DFT results

| Formula | Space group | Case | Functional | Remark | Result |
|---|---|---|---|---|---|
| V₃Ru₂ | P4/mmm | - | DFT-PBEsol | - | formation energy -0.26 eV/atom |
| RuPt2NiAl4 | I4/mmm | Ag substituting for Ni, 1 in 4 | DFT-r2SCAN | - | electronic density of states near the Fermi level (within about 0.4 eV) 0.313 states/eV per atom |
| ZrV₂B₂ | I4/mmm | (100) facet, 10.2 Å thick film | DFT-PBEsol | - | electron work function 4.22 eV |
| InAl₂AsSb₂ | Imm2 | (010) facet, 6.5 Å thick film | HISS | doubtful: it includes the strain energy of another functional's geometry | γ_surf 0.71 J m⁻² |
| BaMg₂MnSe₄ | P2₁/m | - | DFT-HSE06 | - | calculated largest spacing between adjacent energy levels near the Fermi level 2.459 eV; calculated HOMO-LUMO energy gap ΔE_HL 2.459 eV; maximum atom-resolved spin moment 4.325 μB |
| Sr₃ScIn₁₂ | P4/mmm | - | DFT-PBEsol | - | electronic density of states near the Fermi level (within about 0.4 eV) 0.512 states/eV per atom |
| red lead | Pbam | manganese substitutional on lead (site 2 of 2), 1 of 12 replaced | DFT-r2SCAN | - | lattice parameter a 7.016 Å; lattice parameter b 9.895 Å; unit cell dimension c 3.493 Å; doped-site bond distance d_avg, averaged over the 6 nearest neighbours 2.304 Å; atomic volume change ΔΩ/Ω_0 1.576 % |
| CaMg₄NbO₆ | C2/m | - | OFR2 | doubtful: it includes the strain energy of another functional's geometry | excess enthalpy over a mechanical mixture of C2/m Mg₅NbO₆ and C2/m Ca₅NbO₆ 5.104 meV atom⁻¹ |
| La₅Si₃O | P6₃/mcm | fluorine substitutional on oxygen, 1 of 4 replaced | DFT-HSE06 | - | substitution energy 0.11 eV |
| NbMoSe4 | - | neutral Mo vacancy in a sheet, 36-atom cell | DFT-r2SCAN | - | electronic density of states near the Fermi level (within about 0.4 eV) 0.500 states/eV per atom |
| Ca8As5P | I-4 | - | HISS | - | electronic density of states near the Fermi level (within about 0.4 eV) 0.547 states/eV per atom |
| HgZn2SSe2 | Pm | - | TPSS | - | calculated largest spacing between adjacent energy levels near the Fermi level 0.463 eV; calculated HOMO-LUMO energy gap ΔE_HL 0.463 eV |
| ZrNi2Sn | P63/mmc | (11-20) surface, 10.6 Å film | DFT-HSE06 | - | electronic density of states near the Fermi level (within about 0.2 eV) 0.437 states/eV per atom |
| Au₆Ag₅Sn | C2/m | - | SevenNet-l3i5 (machine-learned potential) | - | Voigt–Reuss–Hill shear modulus 10.54 GPa; VRH Young's modulus 30.63 GPa; Hill-averaged Poisson ratio 0.453; aggregate compressional wave velocity V_P 2.993 km/s; transverse elastic wave velocity in the polycrystal 0.875 km/s; θ_D^el 112.3 K |
| Na2MoF6 | P-31m | neutral F interstitial, 27-atom cell, from the pure elements | DFT-PBEsol | - | ΔE_f -2.54 eV |
| Hg₂Zn₂S₃Se | Pm | neutral mercury on the zinc site (next to 2 S and 2 Se), supercell size: 32 atoms, reference: pure elements | MACE-MPA-0+D3(BJ) (machine-learned potential) | - | ΔE_f 1.24 eV |
| Al₃BP₃As | Pmm2 | silicon substitutional on phosphorus (next to 2 Al and 2 B), 1 of 12 replaced | LMBJ | - | net spin magnetic moment per cell 1 μB; maximum atom-resolved spin moment 0.180 μB |
| Be₂Cu₄SiGeSe₈ | Imm2 | - | optPBE-vdW | - | formation energy -0.35 eV/atom |
| ordered CdS₀.₅Se₀.₅ | I-42d | - | DFT-HSE06 | - | formation energy -0.75 eV/atom |
| Cr3Si-type triniobium aluminide | - | cadmium substitutional on aluminum, x_Cd = 6.25% | DFT-PBEsol | - | electronic density of states near the Fermi level (within about 0.4 eV) 1.236 states/eV per atom |
| ZnBF₅ | C2/c | gallium substitutional on zinc, 1 of 4 replaced | r²SCAN+D4 | - | net spin magnetic moment per cell 1 μB; maximum atom-resolved spin moment 0.290 μB |
| dicalcium silicate | C2/c | (001) facet, 11.9 Å thick film | DFT-HSE06 | - | calculated VBM–CBM gap 5.53 eV |
| Ir₂BiO₆ | P-31m | neutral bismuth interstitial, supercell size: 27 atoms, reference: pure elements | DFT-PBEsol | not the ground state; doubtful | ΔE_f 2.20 eV |
| CrAsSe | Pca2₁ | neutral selenium on the chromium site, 24-atom supercell | MS0 | - | calculated largest spacing between adjacent energy levels near the Fermi level 0.462 eV; calculated HOMO-LUMO energy gap ΔE_HL 0.000 eV |
| Sc2Rh4ZnSn | R-3m | Al substituting for Zn, 1 in 4 | N12 | doubtful: it includes the strain energy of another functional's geometry | substitution energy -0.87 eV |
| BaZrN₂ | - | (100) film, thickness ~10 Å, Ca replacing the outermost Ba atoms | DFT-HSE06 | - | IP 3.65 eV |
| Cr₂MnZnF₈ | C2/m | (100) facet, 10.2 Å thick film | vdW-DF2 | not the ground state | magnetic moment per atom 1.06 Bohr magnetons per atom |
| Sr2CoGe2O7 | P-421m | Cu substituting for Co, 1 in 4 | DFT-HSE06 | - | calculated largest spacing between adjacent energy levels near the Fermi level 1.829 eV; calculated HOMO-LUMO energy gap ΔE_HL 0.990 eV; net spin magnetic moment per cell 10 μB; maximum atom-resolved spin moment 2.660 μB |
| Zn5HgS6 | P1 | - | PET-MAD-S 1.6+D3(BJ) (machine-learned potential) | - | average volume per atom 18.3 Å³/atom |
| CaSn₂S₃ | I4/mmm | - | r²SCAN+SOC | - | formation energy -1.08 eV/atom |
| Y₄ZrN₅ | I4/m | neutral yttrium monovacancy, 30-atom supercell | r²SCAN+SOC | - | electronic density of states near the Fermi level (within about 0.4 eV) 0.015 states/eV per atom |
| CuAuSn | I4/mmm | (100) facet, 4.1 Å thick film | DFT-r2SCAN | doubtful | electronic density of states near the Fermi level (within about 0.2 eV) 0.363 states/eV per atom |